First-principles data

| Formula | Case | Theory | Remark | Initial-state Zn 1s binding-energy shift (relative to its element's mean in the defect-free film) [eV] | Initial-state Zn 1s binding-energy shift (relative to the same atom without the defect) [eV] |
|---|---|---|---|---|---|
| amorphous InGaZnO4 of low density (4.75 g/cm³) | Zn atom (bonded to 4 O; 3.53 Å from the defect) at an O vacancy holding two H (charge +2; as one H on metal and a hydroxyl; the missing O was bonded to 1 In, 1 Ga and 1 Zn; nearest metals Ga at 1.8 Å, In at 2.1 Å, Zn at 2.6 Å, Ga at 3.1 Å and Zn at 3.8 Å) | DFT-r2SCAN | not checked against measurements; a learned potential made the glass; without the cell's charged background, about 0.2 eV higher per unit of positive charge; with the core hole its sign may differ | -0.03 | -0.09 |